{"compound": "am-InGaZnO4", "system": "O atom (of a hydroxyl; neighbours Ga at 1.87 Å (which has 4 O), In at 2.21 Å (6 O); H at 0.991 Å; 0.99 Å from the defect) at interstitial H (charge +1; as a hydroxyl; nearest metals Ga at 2.4 Å, Ga at 2.5 Å, In at 2.5 Å, In at 2.6 Å and Zn at 3.3 Å), broadened by 1 eV, energy scale aligned to the experimental peak of ZnO", "method": "r²SCAN with half a core hole", "remark": "such values missed their lab check; a learned potential made the glass", "oxygen K-edge XAS onset (0.25 Mb cross-section threshold) [eV]": 533.80, "E_centroid (O K-edge XAS, 528–548 eV) [eV]": 540.27, "X-ray absorption peak energy Ep (O K edge, 1st of 2 peaks) [eV]": 536.5, "energy of the 2nd of 2 maxima in the oxygen K-edge X-ray absorption spectrum [eV]": 540.0}